Computed values

## CaCo2Si2 (I4/mmm, No. 139), (100) surface, 9.6 Å film
DFT-PBEsol results
average nearest-neighbor distance ⟨dNN⟩: 2.371 angstrom
slab thickness between the outermost nuclei: 7.905 angstrom
smallest interatomic separation: 2.184 angstrom

## Sr3In2P4 (Pnnm, No. 58), (001) surface, 8.6 Å film
DFT-HSE06 results
average nearest-neighbor distance ⟨dNN⟩: 2.692 angstrom
slab thickness between the outermost nuclei: 6.815 angstrom
smallest interatomic separation: 2.500 angstrom

## Ca3Hf2TaN6 (C2/m, No. 12), (100) surface, 13.9 Å film
DFT-r2SCAN results
average nearest-neighbor distance ⟨dNN⟩: 2.210 angstrom
slab thickness between the outermost nuclei: 11.82 angstrom
smallest interatomic separation: 2.067 angstrom

## Sc3RhNi2Sn3, (10-10) film, about 13 Å thick (on the ordered crystal's own axes), with Y for the outermost Sc
DFT-PBEsol results
average nearest-neighbor distance ⟨dNN⟩: 2.640 angstrom
separation of the outermost nuclei along the surface normal: 11.33 angstrom
nearest-neighbour distance from a substitution site to the rest of the slab: 2.768 angstrom

## HfPd5Cu2 (I4/mmm, No. 139), (100) surface, 10.0 Å film
DFT-r2SCAN results
average nearest-neighbor distance ⟨dNN⟩: 2.611 angstrom
slab thickness between the outermost nuclei: 8.068 angstrom
smallest interatomic separation: 2.532 angstrom

## Zr6RuIn (R-3), (10-10) surface, 7.0 Å film
DFT-r2SCAN results
average nearest-neighbor distance ⟨dNN⟩: 2.725 angstrom
slab thickness between the outermost nuclei: 6.293 angstrom
smallest interatomic separation: 2.489 angstrom

## Y4C2Te (R-3m), (11-20) surface, 7.4 Å film
DFT-r2SCAN results
average nearest-neighbor distance ⟨dNN⟩: 2.420 angstrom
slab thickness between the outermost nuclei: 6.862 angstrom
smallest interatomic separation: 2.284 angstrom

## Hf5C4N (C2/m), (100) surface, 9.4 Å film
DFT-r2SCAN results
average nearest-neighbor distance ⟨dNN⟩: 2.160 angstrom
slab thickness between the outermost nuclei: 8.055 angstrom
smallest interatomic separation: 2.077 angstrom

## Sc2Co2Zn, (100) film, about 10 Å thick (on the ordered crystal's own axes), with Ni for the outermost Co
DFT-PBEsol results
average nearest-neighbor distance ⟨dNN⟩: 2.425 angstrom
separation of the outermost nuclei along the surface normal: 7.934 angstrom
nearest-neighbour distance from a substitution site to the rest of the slab: 2.377 angstrom

## Ta2ReS5Se (Cm, No. 8), sheet, 2 layers
r²SCAN+D3(BJ) results
average nearest-neighbor distance ⟨dNN⟩: 2.422 angstrom
separation of the outermost nuclei along the surface normal: 9.442 angstrom
avg. interlayer spacing: 6.178 angstrom

## SrRh2As2 (P21/c, No. 14), (001) surface, 12.6 Å film
DFT-r2SCAN results
average nearest-neighbor distance ⟨dNN⟩: 2.541 angstrom
slab thickness between the outermost nuclei: 11.63 angstrom
smallest interatomic separation: 2.322 angstrom

## Ti4NiGe3 (I4/mcm, No. 140), (101) surface, 11.0 Å film
DFT-PBEsol results
average nearest-neighbor distance ⟨dNN⟩: 2.501 angstrom
slab thickness between the outermost nuclei: 9.633 angstrom
smallest interatomic separation: 2.335 angstrom

## TiW6 (R-3, No. 148), (11-20) surface, 5.9 Å film
DFT-r2SCAN results
average nearest-neighbor distance ⟨dNN⟩: 2.576 angstrom
slab thickness between the outermost nuclei: 4.773 angstrom
smallest interatomic separation: 2.554 angstrom

## YbB6 (ytterbium hexaboride) (Pm-3m, No. 221), (110) surface, 11.6 Å film
DFT-r2SCAN results
average nearest-neighbor distance ⟨dNN⟩: 1.836 angstrom
slab thickness between the outermost nuclei: 10.45 angstrom
smallest interatomic separation: 1.624 angstrom

## In2V2O7 (C2/m), (110) surface, 5.1 Å film
DFT-PBEsol results
average nearest-neighbor distance ⟨dNN⟩: 1.803 angstrom
slab thickness between the outermost nuclei: 4.428 angstrom
smallest interatomic separation: 1.687 angstrom

## Pb3Sn2Se2Te3 (C2/m), (110) surface, 8.3 Å film
DFT-r2SCAN results
average nearest-neighbor distance ⟨dNN⟩: 2.862 angstrom
slab thickness between the outermost nuclei: 7.226 angstrom
smallest interatomic separation: 2.789 angstrom

## Ti2CrCo (Fm-3m), (110) surface, 6.3 Å film
DFT-PBEsol results
average nearest-neighbor distance ⟨dNN⟩: 2.495 angstrom
slab thickness between the outermost nuclei: 4.208 angstrom
smallest interatomic separation: 2.405 angstrom

## La2Pd3Zn6 (P-62m, No. 189), (10-10) surface, 19.8 Å film
DFT-r2SCAN results
average nearest-neighbor distance ⟨dNN⟩: 2.654 angstrom
slab thickness between the outermost nuclei: 18.40 angstrom
smallest interatomic separation: 2.506 angstrom

## Ti4CrPd3 (P4/mmm, No. 123), (110) surface, 8.3 Å film
DFT-PBEsol results
average nearest-neighbor distance ⟨dNN⟩: 2.593 angstrom
slab thickness between the outermost nuclei: 6.509 angstrom
smallest interatomic separation: 2.458 angstrom

## YbGa (Pm-3m), (110) surface, 12.4 Å film
DFT-r2SCAN results
average nearest-neighbor distance ⟨dNN⟩: 3.031 angstrom
slab thickness between the outermost nuclei: 10.31 angstrom
smallest interatomic separation: 3.022 angstrom

## VCo3Ni3 (P63/m, No. 176), (10-10) surface, 11.4 Å film
DFT-r2SCAN results
remark: doubtful
average nearest-neighbor distance ⟨dNN⟩: 2.447 angstrom
slab thickness between the outermost nuclei: 10.79 angstrom
smallest interatomic separation: 2.432 angstrom

## Fe2Ni (Pnma), (001) surface, 11.3 Å film
DFT-r2SCAN results
average nearest-neighbor distance ⟨dNN⟩: 2.443 angstrom
slab thickness between the outermost nuclei: 10.24 angstrom
smallest interatomic separation: 2.377 angstrom

## SrRhZn, (100) film, about 9 Å thick (on the ordered crystal's own axes), with Co for the outermost Rh
DFT-PBEsol results
average nearest-neighbor distance ⟨dNN⟩: 2.560 angstrom
separation of the outermost nuclei along the surface normal: 6.928 angstrom
nearest-neighbour distance from a substitution site to the rest of the slab: 2.342 angstrom

## VCr (Imma, No. 74), (110) surface, 3.5 Å film
DFT-r2SCAN results
remark: doubtful
average nearest-neighbor distance ⟨dNN⟩: 2.215 angstrom
slab thickness between the outermost nuclei: 2.112 angstrom
smallest interatomic separation: 2.104 angstrom

## Hf4C3N (P4/mmm), (110) surface, 4.6 Å film
DFT-r2SCAN results
average nearest-neighbor distance ⟨dNN⟩: 2.195 angstrom
slab thickness between the outermost nuclei: 2.291 angstrom
smallest interatomic separation: 2.121 angstrom

## RuCo2PtAl4 (R-3m, No. 166), (11-20) surface, 10.3 Å film
DFT-PBEsol results
average nearest-neighbor distance ⟨dNN⟩: 2.472 angstrom
slab thickness between the outermost nuclei: 8.562 angstrom
smallest interatomic separation: 2.397 angstrom

## Nb5Co (Cmmm, No. 65), (100) surface, 9.1 Å film
DFT-r2SCAN results
average nearest-neighbor distance ⟨dNN⟩: 2.681 angstrom
slab thickness between the outermost nuclei: 6.968 angstrom
smallest interatomic separation: 2.558 angstrom

## Au8Ag3, (100) film, about 13 Å thick ({510} on the underlying cubic axes), with Cu for the outermost Au
DFT-PBEsol results
average nearest-neighbor distance ⟨dNN⟩: 2.772 angstrom
separation of the outermost nuclei along the surface normal: 11.89 angstrom
nearest-neighbour distance from a substitution site to the rest of the slab: 2.527 angstrom

## D023 MgAg3, (100) surface, 6.1 Å film
DFT-r2SCAN results
average nearest-neighbor distance ⟨dNN⟩: 2.849 angstrom
slab thickness between the outermost nuclei: 4.168 angstrom
smallest interatomic separation: 2.817 angstrom

## Bi2SbTe (R-3m, No. 166), (11-20) surface, 11.5 Å film
DFT-PBEsol results
average nearest-neighbor distance ⟨dNN⟩: 3.023 angstrom
slab thickness between the outermost nuclei: 9.276 angstrom
smallest interatomic separation: 2.939 angstrom

## LaRuFeP2 (I-4m2, No. 119), (100) surface, 5.9 Å film
DFT-r2SCAN results
average nearest-neighbor distance ⟨dNN⟩: 2.353 angstrom
slab thickness between the outermost nuclei: 4.495 angstrom
smallest interatomic separation: 2.123 angstrom

## HfNbCSn (P-3m1, No. 164), (11-20) surface, 4.9 Å film
DFT-r2SCAN results
average nearest-neighbor distance ⟨dNN⟩: 2.330 angstrom
slab thickness between the outermost nuclei: 3.318 angstrom
smallest interatomic separation: 2.068 angstrom